ordered Ta2.5Nb0.5Ru (No. 139); GGA-PBEsol; energy of formation: -0.26 eV per atom
N5Nb2VZr2 (No. 156); rSCAN (remark: doubtful: it includes the strain energy of another functional's geometry); energy of formation: -1.39 eV per atom